First-principles data

Task: estimate the r2SCAN result for W₂PtCo₂Si₄ [No. 156].
Answer: V/N 14.5 Å^3/atom